Q: What does PET-OMat-S (machine-learned potential) give for Fe₆PtPd in P4/mmm?
A: The E_f is -0.01 eV per atom.

Task: estimate the PBE+D3(BJ) result for WMo3S4Se4 in P3m1 (-1.2% biaxial strain in the (0001) plane).
Answer: a-axis length 3.174 angstrom, lattice parameter c 24.97 angstrom, crystal density 6.983 g/cc, average distance from each atom to its closest neighbor 2.449 angstrom, minimum first-shell coordination distance d_min of Mo 2.396 angstrom and maximum distance from Mo to its first-shell neighbors 2.517 angstrom

Task: estimate the DFT (PBEsol) result for AuScSn2O6 in Pmm2 (at 5 GPa) (remark: doubtful).
Answer: directional harmonic mean hole mass ⟨1/m_h*⟩⁻¹ 1.854 m0

Task: estimate the PET-OMat-S (machine-learned potential) result for SnGeTe2 in R-3m (+0.8% biaxial strain in the (0001) plane).
Answer: mean atomic volume 30.1 Å³/atom

Q: What does DFT (PBE) give for an atomically thin sheet of Ge₂AsP (biaxial strain ε_∥ = +3%)?
A: The elastic strain energy is 15.51 meV atom⁻¹ and the average in-plane stress σ_2D (+ tensile, − compressive) is 2.309 N/m.

Q: What does r2SCAN+rVV10 give for TaWS₃Se in P3m1?
A: The electronic density of states near the Fermi level (within about 0.2 eV) is 0.390 states/eV per atom.

Task: estimate the DFT (PBEsol) result for LaLuO₃ in R3̄c.
Answer: average electron effective mass 0.60 m0

Task: estimate the DFT (PBE) result for HfPdSi in Pnma.
Answer: maximum distance from Pd to its first-shell neighbors 3.132 angstrom

Q: What does DFT (PBE) give for ScGaO₃ in C2/m (under biaxial strain of -1.2% in the (010) plane)?
A: The mean atomic volume is 12.0 Å³/atom.

Task: estimate the PBE+D3(BJ) result for HfSTe in P3m1 (uniaxial strain ε = +1% along [112̄0]).
Answer: a-axis length 3.739 angstrom, lattice parameter c 6.230 angstrom, crystal density 7.401 g/cc, average distance from each atom to its closest neighbor 2.645 angstrom, minimum first-shell coordination distance d_min of S 2.529 angstrom and maximum distance from S to its first-shell neighbors 2.534 angstrom

Q: What does DFT (PBEsol) give for In₇AlP₈ in P4̄2m (remark: doubtful: it includes the strain energy of another functional's geometry)?
A: The E_f is -0.26 eV per atom.

Task: estimate the PET-OMat-S (machine-learned potential) result for CoIr₂NiSi₄ in Pm (P = 12 GPa).
Answer: mean atomic volume 12.6 Å³/atom

Task: estimate the r2SCAN meta-GGA result for Cs₃RbPt₂Cl₁₂ in P4̄m2.
Answer: static dielectric constant ε_0 5.2

Task: estimate the revTPSS result for PbZrO3 in Pm-3m (at 5 GPa).
Answer: incompressibility 188 GPa
As measured, PbZrO3 (orthorhombic (I), Pbam) at ambient pressure has a bulk modulus of 154 GPa (K0' fixed at 4, Birch-Murnaghan fit, X-ray diffraction).

Task: estimate the DFT (PBEsol) result for Ga₂NP in R3m.
Answer: crystal density 4.926 g/cc, average distance from each atom to its closest neighbor 2.064 angstrom, a-axis length 3.510 angstrom and lattice parameter c 17.48 angstrom

Q: What does DFT (PBE) give for wurtzite BP in P6₃mc (under uniaxial strain of +3% in the [112̄0] direction, other dimensions fixed)?
A: The theoretical band gap is 0.71 eV.
In the lab, unstrained BP (F-43m) shows a band gap of 2.0 eV (298 K).

Q: What does DFT (PBE) give for LiBiO₂ in I4₁/amd?
A: The average electron effective mass is 0.19 m0.

Task: estimate the PBE+D3(BJ) result for NbW₃S₈ in Pmm2 (under uniaxial strain of +2.4% in the [001] direction, other dimensions fixed).
Answer: theoretical band gap 0.00 eV

Q: What does DFT (PBEsol) give for NaSnP in P4/nmm?
A: The crystal density is 3.641 g/cc, the average distance from each atom to its closest neighbor is 2.766 angstrom, the a-axis length is 5.170 angstrom, the lattice parameter c is 5.893 angstrom and the mean bond length between the Sn site and its 4 nearest neighbours is 2.753 angstrom.

Q: What does DFT (PBE) give for W₅MoN₆ in P6̄m2 (under biaxial strain of +1% in the (0001) plane)?
A: The electronic density of states near the Fermi level (within about 0.4 eV) is 0.553 states/eV per atom, the elastic strain energy is 3.976 meV atom⁻¹ and the half-trace of the in-plane stress tensor (compression negative) is 6.311 GPa.

Q: What does GW (G₀W₀@PBE) give for fluorite HfO₂?
A: The theoretical band gap is 5.21 eV.
In the lab, HfO2 (monoclinic, P21/c) shows a band gap of 6.0 eV (approximate).

Task: estimate the DFT (PBEsol) result for IrCoNiAl₃ in P3m1.
Answer: magnetic moment 0.09 μB/atom

Q: What does DFT (PBEsol) give for η-Ta₂N₃?
A: The E_f is -1.25 eV per atom.

Q: What does DFT (PBEsol) give for BaPbSn₂O₆ in P4/mmm?
A: The E_f is -1.87 eV per atom.